Computed values

| Crystal | Symmetry | System | Functional | Result |
|---|---|---|---|---|
| rhombohedral CdHgSSe | R3m, rhombohedral | - | r2SCAN | unit-cell parameter a 4.273 Å; lattice constant c 20.88 Å; crystallographic density D$_x$ 6.398 g cm⁻³; mean nearest-neighbor separation 2.582 Å; shortest nearest-neighbor distance 2.548 Å |
| Ga2NAs | R3m | - | PBEsol | unit-cell parameter a 3.574 Å; lattice constant c 18.05 Å; crystallographic density D$_x$ 5.698 g cm⁻³; mean nearest-neighbor separation 2.089 Å; shortest nearest-neighbor distance 1.946 Å |
| monoclinic ordered Mg$_{0.2}$Zn$_{0.8}$O | Cm, monoclinic | N on the O site (site 1 of 5), substituted fraction x = 1/15 | PBEsol | unit-cell parameter a 10.70 Å; lattice constant b 3.231 Å; lattice constant c 7.885 Å; average distance from the impurity site to the 4 nearest atoms 1.932 Å; relative variation of the volume per atom -0.066 % |
| monoclinic Pt$_2$NiCuAl$_4$ | C2, monoclinic | Ga on the Pt site (next to 8 Al, 2 Cu, 1 Ni and 3 Pt), substituted fraction x = 1/8 | PBE | unit-cell parameter a 6.019 Å; lattice constant b 11.96 Å; lattice constant c 3.075 Å; average distance from the impurity site to the 14 nearest atoms 2.827 Å; relative variation of the volume per atom 0.532 % |